We ran DFT-r2SCAN on Al3Be [Pm-3m, no. 221] (spin-orbit: if heavy) and found that its logarithmic mean energy of the phonons that couple in r2SCAN, with any correction for spin-orbit coupling is 29.3 meV, its London penetration depth without defects in r2SCAN, with any correction for spin-orbit coupling is 21 nm, its coherence length without defects in r2SCAN, with any correction for spin-orbit coupling is 251 nm, its spread of the superconducting gap over the Fermi surface in r2SCAN, with any correction for spin-orbit coupling is 29 % and its product of λ and the phonons' mean square energy in r2SCAN, with any correction for spin-orbit coupling is 644 meV².
We ran r2SCAN+rVV10 on PbTl6Br8 [R-3, no. 148] and found that its density is 6.53 g/cm³, its energy above competing phases is 36 meV/atom and its cohesive energy is 2.88 eV/atom.
When Co4TaHf [F-43m, no. 216] is calculated with DFT-r2SCAN, the net magnetic moment is 0.80 μB/atom.
We ran DFT-r2SCAN on the Ta2Zr3Hf2ZnO16(-211) surface [P1, no. 1] and found that its surface energy is 1.26 J/m2.